Relaxed structures from a DFT study of these cases:
- solid C8H18Cl2N2Sb2 (SMILES CC(C)(C)[N]1[Sb]2([Cl])=[Sb]1([Cl])[N]2C(C)(C)C); molecular crystal
- gaseous C8H18Cl2N2Sb2 (SMILES CC(C)(C)[N]1[Sb]2([Cl])=[Sb]1([Cl])[N]2C(C)(C)C)

They can include metastable forms, forms that only their symmetry keeps from distorting, and reference structures, such as a clean host or a free molecule. Many lattices were held, and may come from another functional.

The crystal (C8H18Cl2N2Sb2), relaxed in rev-vdW-DF2 with the lattice free:
{"group": "P2_1/c", "cell": {"a": 5.562, "b": 14.364, "c": 52.293, "beta": 92.49}, "sites": [["C", "4e", 0.0119, 0.6849, 0.4957], ["C", "4e", 0.0199, 0.7102, 0.682], ["C", "4e", 0.0394, 0.1949, 0.7145], ["C", "4e", 0.0433, 0.0943, 0.7538], ["C", "4e", 0.0534, 0.1953, 0.3579], ["C", "4e", 0.056, 0.5952, 0.5371], ["C", "4e", 0.0977, 0.7039, 0.1671], ["C", "4e", 0.1446, 0.107, 0.7272], ["C", "4e", 0.1714, 0.6673, 0.5199], ["C", "4e", 0.1789, 0.0803, 0.5584], ["C", "4e", 0.1974, 0.0638, 0.1851], ["C", "4e", 0.2061, 0.5083, 0.0999], ["C", "4e", 0.293, 0.5036, 0.0725], ["C", "4e", 0.3033, 0.1452, 0.0675], ["C", "4e", 0.3079, 0.7267, 0.423], ["C", "4e", 0.3152, 0.5544, 0.4327], ["C", "4e", 0.3628, 0.7132, 0.1608], ["C", "4e", 0.413, 0.6366, 0.3002], ["C", "4e", 0.4155, 0.6309, 0.5118], ["C", "4e", 0.4191, 0.116, 0.7301], ["C", "4e", 0.4321, 0.5065, 0.9263], ["C", "4e", 0.4337, 0.0348, 0.8099], ["C", "4e", 0.4445, 0.635, 0.4199], ["C", "4e", 0.4711, 0.0617, 0.1824], ["Cl", "4e", 0.0711, 0.5447, 0.6216], ["Cl", "4e", 0.0722, 0.2441, 0.1377], ["Cl", "4e", 0.3154, 0.2492, 0.4202], ["Cl", "4e", 0.3226, 0.1043, 0.4876], ["Cl", "4e", 0.3698, 0.1357, 0.2705], ["Cl", "4e", 0.3965, 0.5369, 0.8358], ["H", "4e", 0.0019, 0.6339, 0.1311], ["H", "4e", 0.0104, 0.5198, 0.1], ["H", "4e", 0.0182, 0.5736, 0.9432], ["H", "4e", 0.0247, 0.5293, 0.5267], ["H", "4e", 0.0249, 0.1194, 0.0147], ["H", "4e", 0.0295, 0.2428, 0.87], ["H", "4e", 0.0318, 0.6476, 0.6699], ["H", "4e", 0.0894, 0.2431, 0.2259], ["H", "4e", 0.1008, 0.1525, 0.7663], ["H", "4e", 0.1032, 0.7319, 0.4825], ["H", "4e", 0.1077, 0.0123, 0.1724], ["H", "4e", 0.1108, 0.205, 0.6952], ["H", "4e", 0.1136, 0.0298, 0.7629], ["H", "4e", 0.1161, 0.1206, 0.956], ["H", "4e", 0.1243, 0.1326, 0.1798], ["H", "4e", 0.1292, 0.7239, 0.4132], ["H", "4e", 0.1362, 0.5426, 0.4236], ["H", "4e", 0.1392, 0.6991, 0.6992], ["H", "4e", 0.1543, 0.5907, 0.7473], ["H", "4e", 0.1543, 0.0488, 0.2051], ["H", "4e", 0.1578, 0.6905, 0.7876], ["H", "4e", 0.159, 0.2172, 0.9995], ["H", "4e", 0.1667, 0.2175, 0.8121], ["H", "4e", 0.1763, 0.5795, 0.5539], ["H", "4e", 0.2019, 0.08, 0.0692], ["H", "4e", 0.2039, 0.2006, 0.077], ["H", "4e", 0.2162, 0.6361, 0.3013], ["H", "4e", 0.2236, 0.145, 0.5689], ["H", "4e", 0.2369, 0.038, 0.8109], ["H", "4e", 0.2448, 0.1879, 0.3544], ["H", "4e", 0.2483, 0.0874, 0.5391], ["H", "4e", 0.2488, 0.057, 0.6102], ["H", "4e", 0.2882, 0.7437, 0.4434], ["H", "4e", 0.2966, 0.5686, 0.4532], ["H", "4e", 0.2998, 0.5649, 0.1107], ["H", "4e", 0.313, 0.1629, 0.047], ["H", "4e", 0.3471, 0.0564, 0.418], ["H", "4e", 0.3654, 0.5152, 0.9457], ["H", "4e", 0.3755, 0.567, 0.9145], ["H", "4e", 0.3921, 0.725, 0.6487], ["H", "4e", 0.3947, 0.564, 0.5015], ["H", "4e", 0.409, 0.7154, 0.9146], ["H", "4e", 0.419, 0.651, 0.1502], ["H", "4e", 0.4199, 0.0108, 0.9313], ["H", "4e", 0.461, 0.6261, 0.2802], ["H", "4e", 0.4615, 0.1208, 0.9714], ["H", "4e", 0.4702, 0.1776, 0.7417], ["H", "4e", 0.4783, 0.7178, 0.1784], ["H", "4e", 0.4799, 0.7065, 0.3059], ["H", "4e", 0.4831, 0.0522, 0.7903], ["H", "4e", 0.486, 0.5891, 0.6774], ["H", "4e", 0.497, 0.0532, 0.7393], ["H", "4e", 0.4976, 0.6814, 0.499], ["H", "4e", 0.4978, 0.122, 0.7112], ["N", "4e", 0.0623, 0.6207, 0.1829], ["N", "4e", 0.0751, 0.0259, 0.7113], ["N", "4e", 0.2018, 0.7451, 0.0342], ["N", "4e", 0.2197, 0.5896, 0.0588], ["N", "4e", 0.461, 0.615, 0.3925], ["N", "4e", 0.4648, 0.5805, 0.3442], ["Sb", "4e", 0.0737, 0.0165, 0.672], ["Sb", "4e", 0.0971, 0.6113, 0.2218], ["Sb", "4e", 0.2072, 0.6124, 0.0201], ["Sb", "4e", 0.2199, 0.7236, 0.0728], ["Sb", "4e", 0.4598, 0.7068, 0.3625], ["Sb", "4e", 0.4633, 0.0108, 0.8744]]}

A free molecule (8 C, 2 Cl, 18 H, 2 N and 2 Sb atoms), relaxed in rev-vdW-DF2:
32
pbc="F F F"
H 0.837 -3.274 -0.188
H 1.023 -3.931 -1.842
H -0.467 -3.057 -1.375
H 3.214 -2.643 -2.104
H 3.037 -2.015 -0.455
H 3.256 -0.878 -1.823
H -0.149 -1.485 -3.356
H 1.341 -2.332 -3.808
H 1.379 -0.566 -3.532
H -1.471 0.412 3.021
H -2.775 0.629 1.834
H -2.574 1.814 3.159
H -2.437 3.703 1.445
H -1.244 3.624 0.116
H -2.662 2.527 0.137
H 0.524 1.997 3.037
H -0.565 3.392 3.149
H 0.632 3.312 1.824
Cl 0.582 -1.724 2.4
Cl -2.708 -1.177 -0.595
N 0.725 -0.641 -0.913
N -0.376 1.117 0.617
C 0.626 -3.09 -1.252
C 2.781 -1.822 -1.512
C 0.941 -1.516 -3.187
C -2.037 1.163 2.45
C -1.901 3.024 0.765
C -0.061 2.718 2.44
C 1.259 -1.76 -1.705
C -1.09 1.991 1.561
Sb 1.348 0.051 0.911
Sb -0.989 0.44 -1.216
